DFT results

With mBJ, we obtain for LiNO3 in No. 167 a theoretical smallest direct gap of 5.505 eV. With DFT-r2SCAN, we obtain for cesium rubidium potassium hydride (CsRb2KH4) in No. 65 a volume of 27.2 Å³ per atom. Calculations on W2Al in P-3m1 with HISS+SOC yield a volume of 15.3 Å³ per atom. Calculations on hafnium tin oxide (Hf2SnO6) in No. 162 with DFT-r2SCAN yield a highest zone-centre vibration of the computed cell of 720.3 cm⁻¹. Calculations on cesium gold bromide (CsAuBr6) in No. 148 with PBEsol+D3(BJ) (remark: doubtful) yield a hole mass (harmonic mean over directions) of 1.900 m_e. With PBEsol+D3(BJ), we obtain for BaBiMg2Sb in No. 156 a volume of 31.0 Å³ per atom. Calculations on zinc indium zirconium nitride (ZnIn2ZrN4) in No. 82 (cell parameters taken from ZnSc2ZrN4) with PBEsol0 (remark: without LO-TO splitting) yield a highest zone-center phonon frequency of 732 cm⁻¹. With DFT-PBEsol, we obtain for ordered Mg0.5Zn0.5O in No. 123 (uniaxial strain ε = -3% along [110]) a volume of 9.5 Å³ per atom. Calculations on CdGaSbSe in No. 160 (cell parameters taken from CdGaSbS) with DFT-PBEsol yield a theoretical band gap of 0.39 eV. Calculations on strontium zinc indium silicide (SrZnInSi2) in No. 44 with WC yield a density of states within about 0.2 eV of the Fermi level of 0.238 states/eV per atom. With DFT-r2SCAN, we obtain for AtBe2P in No. 122 a lowest optical phonon at the zone centre (negative if imaginary) of 82.37 cm⁻¹, a mean electronic relative permittivity of 6.915 and a long-wavelength refractive index (mean over directions) of 2.630. Calculations on intermetallic VTi3 in No. 225 with DFT (LDA) yield a formation energy of 0.10 eV per atom.